Task: estimate the r²SCAN result for a neutral Y vacancy in Cd2YSbO6 in R3 (supercell of 40 atoms).
Answer: total spin magnetic moment of the cell 3 μB and maximum site-projected spin moment 0.297 μB

Q: What does LDA+U give for a substitutional Mn impurity at the Mo site (site 2 of 2) in β-magnesium molybdate in C2/m (1 out of 4)?
A: The total spin magnetic moment of the cell is 1 μB and the maximum site-projected spin moment is 1.001 μB.

Task: estimate the PBEsol result for a substitutional Bi impurity at the Se site (site 1 of 6) in Cd2MgSe3 in P1 (1 out of 12) (remark: doubtful: the moment doesn't fit the electron count, so bands are partly filled on this k-mesh).
Answer: total spin magnetic moment of the cell 0.777 μB and maximum site-projected spin moment 0.230 μB

Task: estimate the vdW-DF-cx result for a substitutional Ge impurity at the B site in Ag2B2MnO6 in R-3 (1 out of 8).
Answer: total spin magnetic moment of the cell 13 μB and maximum site-projected spin moment 3.607 μB

Task: estimate the LDA result for Fe substituting for Si in Ag2SiS3 in Cmc21 (1 in 6) (remark: doubtful: the moment doesn't fit the electron count, so bands are partly filled on this k-mesh).
Answer: total spin magnetic moment of the cell 4.334 μB and maximum site-projected spin moment 3.336 μB

Q: What does PBEsol+D3(BJ) give for a substitutional Cu impurity at the Mg site in Mg2SrN2 in P4mm (doped with 12.5% copper)?
A: The total spin magnetic moment of the cell is 0.909 μB and the maximum site-projected spin moment is 0.222 μB.

Q: What does rVV10 give for Ru substituting for Si in CdI2-type SiS2 in P-3m1 (1 in 9)?
A: The total spin magnetic moment of the cell is 1.925 μB and the maximum site-projected spin moment is 0.937 μB.

Q: What does PBEsol give for a substitutional Sb impurity at the Si site in zirconium(IV) silicate in I4_1/amd (1 out of 6) (remark: doubtful)?
A: The total spin magnetic moment of the cell is 0.375 μB and the maximum site-projected spin moment is 0.050 μB.

Q: What does SOGGA11 give for a substitutional Fe impurity at the Cd site in cadmium silicon diphosphide chalcopyrite (1 out of 10)?
A: The total spin magnetic moment of the cell is 3.994 μB and the maximum site-projected spin moment is 3.050 μB.

Q: What does v2-sregTM give for a substitutional Ca impurity at the Sc site in CrScS3 in R-3 (1 out of 6)?
A: The total spin magnetic moment of the cell is 17.07 μB and the maximum site-projected spin moment is 2.857 μB.

Q: What does r2SCAN+D3(BJ) give for a neutral Sb vacancy in GaB4P4Sb in I-4 (40-atom cell)?
A: The total spin magnetic moment of the cell is 1 μB and the maximum site-projected spin moment is 0.096 μB.

Q: What does r²SCAN give for a neutral F interstitial in LaSc2BiO6 in Pmm2 (30-atom cell)?
A: The total spin magnetic moment of the cell is 1 μB and the maximum site-projected spin moment is 0.163 μB.

Q: What does r2SCAN+rVV10 give for a substitutional Al impurity at the Ni site in NiTiBaP2 in I-4m2 (1 out of 5) (remark: doubtful: the moment doesn't fit the electron count, so bands are partly filled on this k-mesh)?
A: The total spin magnetic moment of the cell is 1.165 μB and the maximum site-projected spin moment is 0.166 μB.

Q: What does r²SCAN give for a neutral H interstitial in Pd2Ni in I4/mmm (27-atom cell)?
A: The total spin magnetic moment of the cell is 14.57 μB.

Task: estimate the HSE06 result for neutral antisite Ga on the Sb sublattice (site 1 of 4) in AlGa2Sb3 in Pmm2 (supercell of 24 atoms) (remark: doubtful).
Answer: total spin magnetic moment of the cell 0.500 μB and maximum site-projected spin moment 0.068 μB

Task: estimate the rVV10 result for Sn substituting for Co in CoCl3 in C2/m (1 in 8).
Answer: total spin magnetic moment of the cell 1 μB and maximum site-projected spin moment 0.867 μB

Task: estimate the PBEsol result for neutral antisite Ge on the Cl sublattice (site 2 of 2) in PbLi2GeCl6 in R3 (supercell of 40 atoms).
Answer: total spin magnetic moment of the cell 1 μB and maximum site-projected spin moment 0.277 μB

Task: estimate the PBEsol result for a substitutional Al impurity at the As site in NiCeAs in P-6m2 (1 out of 8).
Answer: total spin magnetic moment of the cell 3.704 μB, maximum site-projected spin moment 0.437 μB, mean density of states in a window of roughly ±0.4 eV centred on EF 2.597 states/eV per atom and degree of spin polarisation around EF 34.15 %

Q: What does r²SCAN give for a substitutional Pd impurity at the In site in corundum-type diindium trisulfide (1 out of 12)?
A: The total spin magnetic moment of the cell is 0.995 μB and the maximum site-projected spin moment is 0.437 μB.

Task: estimate the rVV10 result for Ti substituting for Ge in GeBi4Te7 in P-3m1 (1 in 4) (remark: doubtful: the moment doesn't fit the electron count, so bands are partly filled on this k-mesh).
Answer: total spin magnetic moment of the cell 1.733 μB and maximum site-projected spin moment 1.278 μB

Task: estimate the r2SCAN+D4 result for S substituting for Cl in ZnN4H8Cl2 in C2/m (1 in 6).
Answer: total spin magnetic moment of the cell 1 μB and maximum site-projected spin moment 0.649 μB

Q: What does PBEsol give for a substitutional Cd impurity at the Bi site in cesium nonachlorodibismuthate in P321 (1 out of 4) (remark: doubtful: the moment doesn't fit the electron count, so bands are partly filled on this k-mesh)?
A: The total spin magnetic moment of the cell is 0.549 μB and the maximum site-projected spin moment is 0.049 μB.

Q: What does PBEsol give for a substitutional P impurity at the O site (4-fold site) in TaBiBa2O6 in C2/m (1 out of 18)?
A: The total spin magnetic moment of the cell is 1 μB and the maximum site-projected spin moment is 0.463 μB.

Task: estimate the r2SCAN+D3(BJ) result for a substitutional Li impurity at the Zn site (site 3 of 3) in Zn3MgS3Te in Pm (doped with 8.33% lithium) (remark: doubtful).
Answer: total spin magnetic moment of the cell 0.333 μB and maximum site-projected spin moment 0.066 μB

Q: What does PBEsol give for C substituting for O (5-fold site) in YAlO3 in Pnma (1 in 24)?
A: The total spin magnetic moment of the cell is 2 μB and the maximum site-projected spin moment is 0.986 μB.

Q: What does TASK give for a substitutional Hg impurity at the Li site in CrLi2O2F in P-3m1 (1 out of 8) (remark: not the ground state)?
A: The total spin magnetic moment of the cell is 13 μB and the maximum site-projected spin moment is 3.169 μB.

Task: estimate the r2SCAN+D3(BJ) result for Re substituting for Ge in ZrGeO4 in I41/a (1 in 8).
Answer: total spin magnetic moment of the cell 1 μB and maximum site-projected spin moment 0.503 μB

Task: estimate the PBEsol result for a neutral Rb vacancy in Na3Rb2Br5 in C2/m (supercell of 30 atoms).
Answer: total spin magnetic moment of the cell 0.980 μB and maximum site-projected spin moment 0.111 μB

Task: estimate the LDA result for a substitutional B impurity at the Zn site in ZnN6 in P1 (1 out of 4).
Answer: total spin magnetic moment of the cell 1 μB and maximum site-projected spin moment 0.571 μB

Task: estimate the MS-PBEl result for a substitutional Re impurity at the Nb site in cubic double perovskite strontium aluminum niobate (1 out of 4).
Answer: total spin magnetic moment of the cell 2.001 μB and maximum site-projected spin moment 1.504 μB

Task: estimate the r²SCAN result for a substitutional Na impurity at the Li site in RhLi2K2O4 in C2/m (doped with 25% sodium).
Answer: total spin magnetic moment of the cell 2 μB and maximum site-projected spin moment 0.577 μB

Task: estimate the revPBE0 result for a substitutional Si impurity at the N site (site 2 of 6) in Al3GaIn2N6 in Pm (doped with 16.7% silicon) (remark: doubtful).
Answer: total spin magnetic moment of the cell 0.500 μB and maximum site-projected spin moment 0.206 μB